Simulation summary

With r²SCAN, we obtain for NaCdSb (Pnma, no. 62) a volume of 26.9 Å³/atom.